First-principles data

1. tetragonal KNbO3 with a 180° domain wall parallel to (110), -2% in-plane biaxial strain, polar axis out of plane: r²SCAN+rVV10 avg. K bond length, mid-domain 2.824 Å, avg. Nb bond length, mid-domain 2.004 Å, average length of the bonds formed by K at the domain boundary 2.823 Å, average length of the bonds formed by Nb at the domain boundary 2.004 Å, mean K bond length at the transition state for domain-wall motion 2.824 Å, mean Nb bond length at the transition state for domain-wall motion 2.002 Å
2. RP-phase Sr3Ti2O7 co-doped with 2 K at the Sr site and 2 Ta at the Ti site per 2 f.u., stress-free C2 structure, lowest-energy arrangement identified: r²SCAN+rVV10 (remark: not checked against measurements) average bond length at the K sites 2.764 Å, d_min of K bonds 2.576 Å, effective number of nearest neighbors around K 8.8, Δr_max(K) from the ideal site 0.14 Å, average bond length at the Sr sites 2.702 Å, d_min of Sr bonds 2.513 Å